Computed values

[HSE06 hybrid DFT] Sc2B2AlN5 in R3m: calculated smallest direct gap = 2.607 eV
[HSE06+D3(BJ)] ordered Zr₁.₅Ti₁.₅Te₂ in Amm2, ε_[100] = -1%, uniaxial (remark: doubtful): density of states within about 0.2 eV of the Fermi level = 0.304 states/eV per atom